DFT results

When Pt<sub>5</sub>Ni [P4/mmm] (AFM stacking of FM (110) layers) is calculated with DFT-PBEsol (remark: doubtful), the magnetic moment per atom is 0.00 μB per atom.